Compound	Space group	Case	Theory	Remark	Transverse speed of sound in a polycrystal [km/s]	Elastic Debye temperature [K]	experiment
ordered MnRu$_2$Si$_{0.5}$Ge$_{0.5}$	P4/mmm, no. 123	-	HSE	-	3.761	528.5	-
RbLiH2Br2Cl2	P1	-	PET-MAD-S 1.6 (machine-learned potential)	-	1.544	173.9	-
ordered Ga$_{0.25}$Al$_{0.75}$P$_{0.75}$As$_{0.25}$	R3m, no. 160	-	HSE	-	4.009	480.0	-
NaSe	Cmce, no. 64	-	LDA	doubtful: it relaxed to a cell whose proportions differ from the given one's by over 8%	1.863	223.3	-
CaAu$_3$Ni$_2$	P6/mmm, no. 191	-	GGA-PBEsol	-	2.120	272.6	-
HfZrTi2V2Ru2	P-4m2	on the lattice of HfZrTi2Mn2Ru2	GGA-PBEsol	-	2.769	376.8	-
ordered SrS$_{0.25}$Se$_{0.75}$	Cmmm, no. 65	-	r²SCAN	-	2.700	286.0	-
BaYMn$_4$P$_4$	P4/mmm, no. 123	3 GPa	r²SCAN	-	3.499	457.1	-
Pd2AgCu3	Fddd	-	GGA-PBEsol	-	1.964	278.5	-
Ti$_3$TaAl$_2$N$_2$	P$\bar{6}$m2, no. 187	-	PET-OMat-S (machine-learned potential)	-	4.130	571.6	-
Mo$_2$FeGaN	P4/mmm, no. 123	cell parameters taken from Cr$_2$FeGaN	GGA-PBEsol	-	4.401	668.5	-
Ti$_2$CoVSi$_2$	R3m, no. 160	-	GGA-PBEsol	-	3.809	525.4	-
Na$_2$LaScTe$_4$	P2/m, no. 10	-	GGA-PBEsol	-	1.900	200.3	-
VNi$_3$Se$_4$	Ima2, no. 46	-	PET-OMat-S (machine-learned potential)	-	1.660	206.5	-
BaSrZn$_6$In	P$\bar{3}$m1, no. 164	ordered, space group P$\bar{3}$m1, 100% unlike pairs	PET-OMat-S (machine-learned potential)	-	1.279	151.1	-
hexagonal close-packed Y	-	-	r²SCAN	-	2.373	243.4	transverse speed of sound = 2.52 km/s, Debye temperature = 258 K (α, 0 K, from elastic constants)
Sr$_2$SH$_2$	P$\bar{3}$m1, no. 164	-	GGA-PBEsol	-	2.898	350.0	-
ordered Mg$_{0.5}$Hg$_{0.25}$Zn$_{0.25}$Se$_{0.25}$Te$_{0.75}$	Pmm2, no. 25	-	GGA-PBEsol	-	1.675	179.2	-
BaGd$_2$Se$_3$	P$\bar{3}$m1, no. 164	-	r²SCAN	not the ground state	2.186	239.1	-
VFe$_2$Ni$_5$	I4/mmm, no. 139	-	GGA-PBEsol	doubtful	3.481	523.0	-
TaTiW$_2$	P4$_2$/mmc, no. 131	-	EAM (force field)	-	2.597	337.9	-
TaMoCo$_8$Al$_2$	P3m1, no. 156	-	GGA-PBEsol	-	3.157	464.4	-
CoPt$_7$	Fm$\bar{3}$m, no. 225	-	LDA	-	2.141	295.5	-
MnZnF$_4$	Pnc2, no. 30	-	HSE	not the ground state	2.616	379.1	-